Simulation summary

Compound & Case & Theory & Remark & Result \\
\hline
Ta(NH₂)Cl₃ adsorbed on (101̄1)-oriented ε-TaN terminated by nitrogen atoms & - & optB88-vdW//rev-vdW-DF2 & the same calculation in rev-vdW-DF2 missed its lab check; some starts fell apart, so it may be short-lived & formation energy (against Ta(s), HCl(g), NH3(g) and H2(g)) -7.42 eV \\
CCHCC adsorbed on Rh(211) & - & optB88-vdW//rev-vdW-DF2 & the same calculation in rev-vdW-DF2 missed its lab check & formation energy (against CH4(g) and H2(g)) 5.12 eV \\
TiCpCl2 adsorbed on Al-terminated Al3Ti(110) & - & r²SCAN+rVV10//rev-vdW-DF2 & the same calculation in rev-vdW-DF2 missed its lab check; may include the slab's own magnetism & formation energy (against Ti(s), CH4(g), HCl(g) and H2(g)) 1.05 eV \\
a-InGaZnO (In:Ga:Zn = 2:2:1) with one O atom replaced by F & at an O site originally bonded to Ga at 1.93 Å, In at 2.09 Å, Zn at 2.15 Å, In at 2.15 Å, Fermi level at the conduction band minimum, against ½F2 and ½O2 & HISS & a learned potential made the glass; not checked against measurements; one site in one model & formation energy (charge +1) -0.64 eV \\
interstitial oxygen in amorphous indium gallium oxide (In:Ga = 1:1) & at a site where it rests at charge 0 as a peroxide ion, with O bonded to Ga at 1.92 Å, In at 2.27 Å, and O bonded to Ga at 1.91 Å, Ga at 2.05 Å, Fermi level at the conduction band minimum, against ½O2 & HISS & a learned potential made the glass; not checked against measurements, and a related check on crystals missed; a single hole may be bound too weakly; one site in one model & formation energy (charge -1) 0.14 eV \\
N on O's site in amorphous Ga-Zn oxide (Ga:Zn = 1:5) & at an O site originally bonded to Ga at 1.80 Å, Ga at 1.82 Å, Zn at 1.96 Å, Fermi level at the conduction band minimum, against ½N2 and ½O2 & HSE06 (relaxed in HSE06) & a learned potential made the glass; not checked against measurements, and a related check on crystals missed; one site in one model & formation energy (charge 0) 4.61 eV; formation energy (charge -1) 3.92 eV \\
SiClOC(CH3)(CHC(CH3)(O)) adsorbed on Ru/Si-terminated CsCl-type RuSi(110) & - & rev-vdW-DF2 & this method missed its lab check & formation energy (against CH4(g), H2O(g), SiH4(g), HCl(g) and H2(g)) 2.39 eV \\
CCF₂/Ir(111) & - & r²SCAN+rVV10//rev-vdW-DF2 & the same calculation in rev-vdW-DF2 missed its lab check & formation energy (against CH4(g), HF(g) and H2(g)) 3.06 eV \\
oxygen vacancy near the interface of silicon (001) with Si₄O₅N₂ & 4.8 Å into the amorphous Si4O5N2 from interface 2, at a site bonded to 2 Si, Fermi level at the VBM of Si, against O2 molecules & HISS & one site in one model; probably a metastable form; not converged with the cell's size; not checked against measurements & formation energy (charge +2) 6.08 eV \\
interstitial oxygen in amorphous indium zinc oxide (In:Zn = 1:3) & at a site where it rests at charge 0 as a peroxide ion, with O bonded to Zn at 1.94 Å, In at 2.17 Å, and O bonded to Zn at 1.98 Å, In at 2.24 Å, In at 2.63 Å, Fermi level at the conduction band minimum, against ½O2 & HSE06 & a learned potential made the glass; not checked against measurements, and a related check on crystals missed; one site in one model & formation energy (charge 0) 0.95 eV \\
interstitial C near the interface of SiO2 on 4H-SiC(11-20) & 0.9 Å into the amorphous SiO2 from interface 1, bonded to 1 C + 2 Si at charge +2, bonded to 1 C + 2 Si at charge -2, Fermi level at the VBM of 4H-SiC, against graphite & r²SCAN & one site in one model; includes a wider rearrangement of the stack; the defect moves or rebonds away from this site; not converged with the cell's size; not checked against measurements & formation energy (charge -2) 8.48 eV \\
W(cyclo[CCHCHCHCH])/W(110) & - & optB88-vdW//rev-vdW-DF2 & the same calculation in rev-vdW-DF2 missed its lab check & formation energy (against W(s), CH4(g) and H2(g)) 5.30 eV \\
an O vacancy near the interface of amorphous Al2O3 on amorphous InGaZnO4 & 5.1 Å into the amorphous InGaZnO4 from interface 2, at a site bonded to 2 In + 2 Zn, Fermi level at the VBM of amorphous InGaZnO4, against O2 molecules & HISS & one site in one model; not converged with the cell's size; not checked against measurements & formation energy (charge +1) 0.99 eV; formation energy (charge 0) 3.58 eV \\
CH* on Si-terminated HfSi(210) (cell axes b < c < a) & - & rev-vdW-DF2 & this method missed its lab check & formation energy (against CH4(g) and H2(g)) 1.06 eV \\
CH2CHC adsorbed on Co/Si-terminated CoSi(100) precovered with 15.4 Si per nm² & 1.17 nm² cell & optB88-vdW//rev-vdW-DF2 & the same calculation in rev-vdW-DF2 missed its lab check on clean surfaces & formation energy (against CH4(g) and H2(g)) 2.81 eV; change in adsorption energy from the clean surface (positive if weaker) -0.40 eV \\
an interstitial N2 molecule in amorphous In-Ga-Zn oxide (In:Ga:Zn = 3:2:1) & at a site beside a void where it rests at charge 0 as an N2 molecule, with N bonded to no metal, and N bonded to no metal, Fermi level at the conduction band minimum, against N2 gas & HISS & a learned potential made the glass; not checked against measurements; without dispersion; one site in one model & formation energy (charge 0) 1.50 eV \\
Ir(C₂H₄)* on Al/Ir-terminated IrAl(110) & - & RPBE//rev-vdW-DF2 & the same calculation in rev-vdW-DF2 missed its lab check & formation energy (against Ir(s), CH4(g) and H2(g)) 2.54 eV \\
CCHCCHC/Ru(0001) & - & rev-vdW-DF2 & this method missed its lab check & formation energy (against CH4(g) and H2(g)) 4.98 eV \\
interstitial F in amorphous In-Ga-Zn-O with an In:Ga:Zn atomic ratio of 1:1:2 & at a site where it rests at charge -1 as a fluoride ion, with F bonded to Ga at 2.05 Å, In at 2.15 Å, Fermi level at the conduction band minimum, against ½F2 & HISS & a learned potential made the glass; not checked against measurements; one site in one model & formation energy (charge -1) -3.25 eV \\
MoO₂(HCl)(NH₂) on β-Mo₂N(001) with both Mo and N atoms in the terminating layer & - & rev-vdW-DF2 & this method missed its lab check; a bond is so stretched that an adsorbate may be little more than its pieces; some starts fell apart, so it may be short-lived & formation energy (against Mo(s), HCl(g), NH3(g), H2O(g) and H2(g)) -3.39 eV \\
interstitial-type H defect near the boundary of non-crystalline HfO₂ on non-crystalline InGaZnO₄ & 1.0 Å into the amorphous InGaZnO4 from interface 2, bonded to 1 O at charge +1, bonded to 1 Hf + 2 Zn at charge -1, Fermi level at the VBM of amorphous InGaZnO4, against H2 molecules & r²SCAN & one site in one model; not checked against measurements & formation energy (charge +1) -2.79 eV; formation energy (charge -1) 3.51 eV \\
BBB adsorbed on Si-terminated tetragonal WSi2(112) & - & r²SCAN+rVV10//rev-vdW-DF2 & the same calculation in rev-vdW-DF2 missed its lab check & formation energy (against BH3(g) and H2(g)) -1.92 eV \\
V_O near the a-Al₂O₃/β-Ga₂O₃(2̄01) interface & 5.4 Å into the amorphous Al2O3 from interface 2, at a site bonded to 3 Al, Fermi level at the VBM of β-Ga2O3, against O2 molecules & HSE06 & one site in one model; not converged with the cell's size; a lower structure may be missing; not checked against measurements & formation energy (charge +2) -2.68 eV \\
Ti(N(CH3)2)3 adsorbed on Si-terminated TiSi(210) (axes b < c < a) & - & optB88-vdW//rev-vdW-DF2 & the same calculation in rev-vdW-DF2 missed its lab check & formation energy (against Ti(s), CH4(g), NH3(g) and H2(g)) 1.62 eV \\
Mo(PF₃)₂/Mo(110) & - & rev-vdW-DF2 & this method missed its lab check; some starts fell apart, so it may be short-lived & formation energy (against Mo(s), HF(g), PH3(g) and H2(g)) -5.41 eV \\
H interstitial at Si₃N₄/polar GaN interfaces & 5.4 Å into the GaN from interface 2, the N face, (000-1), of GaN against Si3N4, bonded to 1 Ga + 1 N at charge +1, bonded to 3 Ga at charge -1, Fermi level at the VBM of GaN, against H2 molecules & HSE06 & one site in one model; not checked against measurements & formation energy (charge +1) -0.68 eV; formation energy (charge -1) 4.86 eV \\
Al(CH₃) adsorbate on γ-phase TiAl(110) with Al termination & - & optB88-vdW//rev-vdW-DF2 & the same calculation in rev-vdW-DF2 missed its lab check & formation energy (against Al(s), CH4(g) and H2(g)) -0.35 eV \\
CH₃C(CH)NCCH₂ adsorbed on the Si-terminated CoSi₂(111) surface & - & optB88-vdW//rev-vdW-DF2 & the same calculation in rev-vdW-DF2 missed its lab check & formation energy (against CH4(g), NH3(g) and H2(g)) 5.35 eV \\
Al(N(CH3)3) adsorbed on Al-terminated θ-CuAl2(001) & - & optB88-vdW//rev-vdW-DF2 & the same calculation in rev-vdW-DF2 missed its lab check & formation energy (against Al(s), CH4(g), NH3(g) and H2(g)) 1.77 eV \\
one N atom replacing one O atom in amorphous Ga-Zn oxide (Ga:Zn atomic ratio 5:1) & at an O site originally bonded to Ga at 1.87 Å, Ga at 1.93 Å, Ga at 1.95 Å, Fermi level at the conduction band minimum, against ½N2 and ½O2 & HISS & a learned potential made the glass; not checked against measurements, and a related check on crystals missed; one site in one model & formation energy (charge +1) 6.81 eV; formation energy (charge -1) 3.13 eV \\
interstitial H near the interface of amorphous ZrO2 on amorphous Al2O3 & 2.2 Å into the amorphous Al2O3 from interface 1, bonded to 1 O at charge +1, bonded to 1 Al at charge -1, Fermi level at the VBM of amorphous ZrO2, against H2 molecules & HISS & one site in one model; not checked against measurements & formation energy (charge +1) -4.27 eV; formation energy (charge -1) 4.95 eV \\
F interstitial in amorphous InGaZnO₄ (cooling rate 270 K/ps) & at a site where it rests at charge -1 as a fluoride ion, with F bonded to Ga at 2.06 Å, In at 2.21 Å, Fermi level at the conduction band minimum, against ½F2 & r²SCAN & a learned potential made the glass; not checked against measurements; one site in one model; includes a lasting rearrangement of the glass & formation energy (charge -1) -3.14 eV \\